DFT results

At the r²SCAN level, a (100) film of Y2HfGa2 (about 14 Å thick (on the ordered crystal's own axes), with Al for the outermost Ga) shows an electron work function of 3.42 eV.
According to GGA-PBEsol, the (10-10) surface of Nb3W2Mo4 (P-3m1) (15.5 Å film) has an electron work function of 4.00 eV.
At the BEEF-vdW level, a (10-10)-oriented surface of Zr3Rh2NiGa3 (P-62m) (6.2 Å film) shows an electron work function of 3.95 eV.
According to GGA-PBEsol, a (0001)-oriented film of InSn3 (about 11 Å thick, with Al for the outermost In) has an electron work function of 4.22 eV.
At the GGA-PBEsol level, a (010)-oriented surface of HfTiGe4 (Amm2) (7.4 Å film) shows an electron work function of 4.57 eV.
At the WC level, a (110)-oriented surface of Pd3ZnIn2 (P4/mmm) (11.2 Å film) shows an electron work function of 4.48 eV.
According to r²SCAN, a (001) film of ScNbGe (about 7 Å thick (on the ordered crystal's own axes), with As for the outermost Sc) (remark: doubtful) has an electron work function of 4.44 eV.
According to HSE, a (010)-oriented surface of MgTi4N5 (Immm) (4.2 Å film) (remark: doubtful) has an electron work function of 2.54 eV.
According to HSE, a (100)-oriented film of IrSn4 (about 13 Å thick, with Ge for the outermost Sn) has an electron work function of 4.52 eV.
According to BEEF-vdW, a (10-10)-oriented surface of D019 TiCo3 (P63/mmc) (8.7 Å film) (remark: doubtful) has an electron work function of 4.36 eV.
At the GGA-PBEsol level, a (100)-oriented surface of NbSn2 (I4/mmm) (5.4 Å film) shows an electron work function of 4.46 eV.
At the r²SCAN level, the (001) surface of Hf6MnZn5 (Immm) (6.8 Å film) shows an electron work function of 4.47 eV.